DFT results

| Formula | Space group | Theory | Remark | Result |
|---|---|---|---|---|
| Be$_2$CdZnTe$_2$Se$_2$ | #25 | PBEsol | doubtful | static permittivity 10.4 |
| Si$_3$CO$_8$ | #5 | PBEsol | - | shear modulus (Hill average) 24.69 GPa; Young's modulus (Hill average) 64.93 GPa; Poisson's ratio (Hill average) 0.315; longitudinal speed of sound in a polycrystal 6.434 km/s; transverse speed of sound in a polycrystal 3.346 km/s |